First-principles data

formula & symmetry & theory & result & observed \\
\hline
TlZnP$_{3}$O$_{9}$ & P$\bar{6}$c2, hexagonal & r²SCAN & density ρ 4.37 g cm⁻³; energy relative to competing phases 9 meV per atom; atomisation energy per atom 4.94 eV/atom & - \\
CaPtGe & Pnma, orthorhombic & GGA-PBE & density ρ 8.49 g cm⁻³; atomisation energy per atom 4.63 eV/atom; density of states at the Fermi level 0.45 per eV per atom & - \\
Os$_{2}$IrB$_{2}$ & I4/mmm, tetragonal & LDA & density ρ 18.18 g cm⁻³; density of states at the Fermi level 0.51 per eV per atom & - \\
neptunium trioxide & P4/mmm, tetragonal & r²SCAN & density ρ 2.34 g cm⁻³; atomisation energy per atom 5.94 eV/atom & - \\
Hf$_{2}$OsIr$_{2}$Pt$_{3}$ & C2/m, monoclinic & r²SCAN & density ρ 20.14 g cm⁻³; energy relative to competing phases 44 meV per atom; atomisation energy per atom 7.40 eV/atom; density of states at the Fermi level 0.56 per eV per atom & - \\
KCoO$_{2}$ & I$\bar{4}$2d, tetragonal & r2SCAN+U & density ρ 3.45 g cm⁻³; energy relative to competing phases 45 meV per atom & KCoO2 (tetragonal, P4/nmm): density = 3.65 g/cm³ (powder, directly measured, not X-ray density) \\
AgMgCl$_{3}$ & R$\bar{3}$, rhombohedral & r²SCAN & density ρ 3.55 g cm⁻³; energy relative to competing phases 15 meV per atom; atomisation energy per atom 3.24 eV/atom & - \\
LuAuO4 & Cmmm & r2SCAN+rVV10 & density ρ 9.57 g cm⁻³; atomisation energy per atom 4.84 eV/atom & - \\
SrBe$_{2}$N$_{2}$ & I4/mcm, tetragonal & r2SCAN+rVV10 & density ρ 3.78 g cm⁻³; energy relative to competing phases -121 meV per atom; atomisation energy per atom 5.13 eV/atom & - \\
WSi2O7 & P2 & r2SCAN+rVV10 & density ρ 3.89 g cm⁻³; atomisation energy per atom 6.50 eV/atom & - \\
AgSc₃N & Pm3̄m & r²SCAN & density ρ 4.93 g cm⁻³; energy relative to competing phases 26 meV per atom; atomisation energy per atom 4.95 eV/atom; density of states at the Fermi level 0.70 per eV per atom & - \\
ScBeSi & I41md & r²SCAN & density ρ 3.00 g cm⁻³; energy relative to competing phases -11 meV per atom; density of states at the Fermi level 0.41 per eV per atom & - \\
ThPtAlGe$_{2}$ & I4mm, tetragonal & r2SCAN+rVV10 & density ρ 10.26 g cm⁻³; energy relative to competing phases 130 meV per atom; atomisation energy per atom 5.62 eV/atom; density of states at the Fermi level 0.31 per eV per atom & - \\
W$_{7}$Mo$_{2}$Ge & P4/nmm, tetragonal & r²SCAN & density ρ 16.39 g cm⁻³; energy relative to competing phases 34 meV per atom; atomisation energy per atom 7.10 eV/atom; density of states at the Fermi level 0.34 per eV per atom & - \\
K$_{3}$Br$_{2}$Cl & P$\bar{3}$m1, trigonal & r²SCAN & density ρ 2.52 g cm⁻³; energy relative to competing phases 2 meV per atom; atomisation energy per atom 3.15 eV/atom & - \\
Ba$_{4}$Ca$_{2}$Al$_{9}$ & R$\bar{3}$m, rhombohedral & r²SCAN & density ρ 3.52 g cm⁻³; energy relative to competing phases 19 meV per atom; atomisation energy per atom 3.28 eV/atom; density of states at the Fermi level 0.55 per eV per atom & - \\
InCl & P4/nmm & r2SCAN+rVV10 & density ρ 4.27 g cm⁻³; atomisation energy per atom 2.96 eV/atom & InCl (P213): cohesive energy = 2.95 eV per atom; InCl (cubic, P213): density = 4.19 g/cm³ (298 K) \\
calcium metasilicate perovskite & I4/mcm, tetragonal & r²SCAN & density ρ 4.24 g cm⁻³; energy relative to competing phases 194 meV per atom; atomisation energy per atom 6.14 eV/atom & CaSiO3 (phase not stated): density = 2.91 g/cm³ (293 K) \\
PdPtAg & Imm2, orthorhombic & r²SCAN & density ρ 14.41 g cm⁻³; energy relative to competing phases 73 meV per atom; atomisation energy per atom 4.21 eV/atom; density of states at the Fermi level 1.07 per eV per atom & - \\
Al$_{3}$BO$_{6}$ & P2$_{1}$, monoclinic & r²SCAN & density ρ 3.78 g cm⁻³; energy relative to competing phases 34 meV per atom; atomisation energy per atom 6.51 eV/atom & - \\
InGa3N4 & P63mc & r²SCAN & density ρ 6.39 g cm⁻³; energy relative to competing phases 29 meV per atom; atomisation energy per atom 4.24 eV/atom & - \\
LaEuPd$_{6}$ & P4/mmm, tetragonal & r²SCAN & density ρ 10.58 g cm⁻³; energy relative to competing phases 17 meV per atom; atomisation energy per atom 4.54 eV/atom; density of states at the Fermi level 0.77 per eV per atom & - \\
Pt$_{5}$TlP & P4/mmm, tetragonal & r²SCAN & density ρ 17.82 g cm⁻³; energy relative to competing phases -9 meV per atom; atomisation energy per atom 5.13 eV/atom; density of states at the Fermi level 0.19 per eV per atom & - \\
KBa$_{2}$AlTe$_{4}$ & I$\bar{4}$2m, tetragonal & r2SCAN+rVV10 & density ρ 4.94 g cm⁻³; energy relative to competing phases 67 meV per atom; atomisation energy per atom 3.86 eV/atom & - \\